DFT results

We ran harmonic transition-state theory on r2SCAN+rVV10//rev-vdW-DF2 on MoO(NH)(OH)Cl$_2$(ad) → Mo(NH)(OH)Cl$_2$(ad) + O(ad) on β-Mo$_2$N(001) (Mo/N-terminated) (remark: the same calculation in rev-vdW-DF2 missed its lab check on barriers; the program warned about an electronic state) and found that its log10 of the backward rate constant in site⁻¹ s⁻¹ at 300 °C and unit coverages is -0.3.
We ran harmonic transition-state theory on optB88-vdW//rev-vdW-DF2 on the reaction AlH3Cl* + ScCl2* → AlH2Cl* + ScHCl2* on Al/Sc-terminated Al3Sc(111) (remark: the same calculation in rev-vdW-DF2 missed its lab check on barriers; the barrier may be too low, as DFT didn't follow the whole path) and found that its log10 of the backward rate constant in site⁻¹ s⁻¹ at 300 °C and unit coverages is 10.7.
We ran harmonic transition-state theory on r2SCAN+rVV10//rev-vdW-DF2 on the elementary step Rh(cyclo[CCHCHCHCH])(C$_2$H$_4$)$_2$(ads) → Rh(C$_2$H$_4$)$_2$(ads) + cyclo[CCHCHCHCH](ads) on the Rh(211) surface (remark: the same calculation in rev-vdW-DF2 missed its lab check on barriers; a pose with a barely broken bond is lower; no saddle, and the path may rise further; the slab's lower magnetic state isn't used) and found that its log10 of the backward rate constant in site⁻¹ s⁻¹ at 300 °C and unit coverages is 3.3.
When I loss from SiI$_3$OC(CH$_3$)(CHC(CH$_3$)(O))* to form SiI$_2$OC(CH$_3$)(CHC(CH$_3$)(O))* + I* on PtSi(011) (Si-terminated, axis convention b < a < c) is calculated with harmonic transition-state theory on rev-vdW-DF2 (remark: this method missed its lab check on barriers; the barrier may be too low, as DFT didn't follow the whole path), the log10 of the backward rate constant in site⁻¹ s⁻¹ at 300 °C and unit coverages is -1.1 and the base-10 logarithm of the reactive sticking coefficient at 300 °C is 0.0.